Computed values

Calculations on rhombohedral InZr4Te8 (R-3m, No. 166) with r²SCAN+rVV10 yield a ρ × λ (worst axis) of 218 ×10⁻¹⁶ Ω m².
With r²SCAN+rVV10, we obtain for BaLuAgSe3 (Cmcm) a conduction-band effective mass of 0.61 m_0.
Calculations on hexagonal Sc4GaSnC2 (P-6m2, No. 187) with r2SCAN yield a mean atoms-in-molecules (AIM) basin volume for Sc of 10.9 Å3, a mean atoms-in-molecules (AIM) basin volume for Ga of 29.8 Å3, a mean atoms-in-molecules (AIM) basin volume for Sn of 32.8 Å3 and a mean atoms-in-molecules (AIM) basin volume for C of 17.8 Å3.
Calculations on monoclinic Ca6ON2F3 (C2/m, No. 12) with r2SCAN yield an elastic stiffness C11 of 166 GPa, an elastic stiffness C12 of 43.0 GPa, an elastic stiffness C13 of 33.5 GPa, an elastic stiffness C22 of 130 GPa, an elastic stiffness C23 of 25.5 GPa and an elastic stiffness C33 of 148 GPa.
With r²SCAN+rVV10, we obtain for monoclinic CaLa2ScTe4 (P2/m, No. 10) an elastic stiffness C46 of 22.2 GPa.
With r2SCAN, we obtain for double perovskite LiBa2OsO6 a density of states at the Fermi level of 0.37 per eV per atom.
Calculations on monoclinic Cs2SiOSe2 (C2/m, No. 12) with r²SCAN+rVV10 yield a cell volume per atom of 32.6 Å^3/atom.
With r²SCAN+rVV10, we obtain for C15H15NO4 (P-1) a formation enthalpy of -0.22 eV atom⁻¹.